Calculated properties

Si with 1 As and 2 C added and 2 host atom(s) removed (configuration 826125)
functional: PBEsol
energy from the start: -1.50 eV

GaP grown in a hydrogen ambient (10^−2 bar, 1000 °C, anion share 0.6) with Zn at a doping level of 10^18.5 cm⁻³ and given a post-growth anneal at 500 °C
functional: HSE (33% exact exchange) defect energies in mass action
log10 of the holes per cm³: 18.34